DFT results

bare Mo(110) following bromine adsorption, 14.3 × 10¹⁴ cm⁻² Br added, removal of one surface atom as MoBr4(g), 0.84 nm² cell by rev-vdW-DF2//r2SCAN+rVV10 (remark: not checked against measurements; a rebuilt layer, which a real surface needn't reach; an upper bound) → energy cost of removal at the easiest site found, with any ligands abstracted from the surface -0.22 eV
bare Cu(111) following hydrogen adsorption, 4.6 × 10¹⁴ cm⁻² H added, removal of one surface atom as Cu(g), 0.66 nm² cell by RPBE//r2SCAN+rVV10 (remark: not checked against measurements; an upper bound) → energy cost of removal at the easiest site found, with any ligands abstracted from the surface 3.61 eV
Si(111):H with one H on every top-layer Si atom, after uptake of 5.2 HCl per nm², removal of one surface atom as SiCl2(g), 1.15 nm² cell by RPBE//r2SCAN+rVV10 (remark: not checked against measurements; a rebuilt layer, which a real surface needn't reach; an upper bound) → energy cost of removal at the easiest site found, with any ligands abstracted from the surface 1.00 eV
InP(110) surface carrying 2.7 adsorbed fluorine atoms per nm², with no adsorbates beforehand, removal of one surface atom as PF3(g), 1.47 nm² cell by rev-vdW-DF2//r2SCAN+rVV10 (remark: not checked against measurements; a rebuilt layer, which a real surface needn't reach; an upper bound) → energy cost of removal at the easiest site found, with any ligands abstracted from the surface 1.45 eV